1. thermal ALD process for NbSi2 with NbF5 as the first precursor and SiH3N(CH3)2 as the second reactant on Si-terminated NbSi2(10-12), doses: 10 Pa for 2 s then 100 Pa for 10 s, with 5 s purges: a mean-field microkinetic model on r2SCAN+rVV10//rev-vdW-DF2 (worse than guessing on published processes) (remark: this model missed its lab check; some by-products' volatility is assumed; saturation is unsure, as dense layers rebuild the surface; self-limited growth, with solid Si3N4 favoured; not yet steady) net Nb deposition per ALD cycle at 200 °C 0.20 atoms/nm², net Si deposition per ALD cycle at 200 °C 0.40 atoms/nm²